First-principles data

Calculations on hexagonal titanium rhenium sulfide (Ti3ReS8) (space group P-6m2) with PBE+D3(BJ) yield a ΔE_f of -1.07 eV per atom.

With DFT (PBEsol), we obtain for trigonal cadmium zinc sulfide (CdZnS2) (space group P3m1) a c33 of 127.4 GPa and a c44 of 19.99 GPa.